| formula | case | theory | remark | result |
|---|---|---|---|---|
| second transition state in the aqueous oxidation of the Si-H bond of Si(SiH3)(OH)2-H (a cluster model of silicon) by H2O2 with NH3 | 3 further explicit waters, etchant at 1 mol/L, its parts already together, multistep oxidation; at this point: H-O forms, Si-H breaks, O-O breaks and H transfer | ωB97M-V/SMD//B3LYP-D4 | - | Wiberg index of the scissile Si–H bond to the leaving group 0.51; intrinsic atomic orbital partial charge on the central silicon atom 1.35 e; net atomic charge of the leaving H from IAO population analysis -0.20 e |
| the aqueous cleavage of the Si-C bond of Si(OH)2F-CH2SiH3 (a cluster model of SiC or SiCO) by two HF | 3 further explicit waters, etchant at 1 mol/L, its parts already together, associative path | LC-ωPBE-D3(BJ)/SMD//B3LYP-D4 | this method missed its lab check | Gibbs free energy of the reactant complex relative to the separated reactants at 25 °C 23.7 kJ mol⁻¹; Gibbs energy of activation Δ‡G for TS1 measured from the isolated reactants (formation of the Si-F bond, 25 °C) 59.1 kJ mol⁻¹; ΔG(INT1, adduct) at 25 °C relative to separated reactants 35.9 kJ mol⁻¹; Gibbs free energy of TS2 (Si–F bond formation and 3 H transfers) relative to the separated reactants at 25 °C 106.5 kJ mol⁻¹; relative free energy at 25 °C of the adduct formed as the second intermediate, with the sum of the isolated reactants set to zero 30.1 kJ mol⁻¹; TS3 ΔG relative to infinitely separated reactants, Si-C cleavage and H transfer, 25 °C 144.7 kJ mol⁻¹ |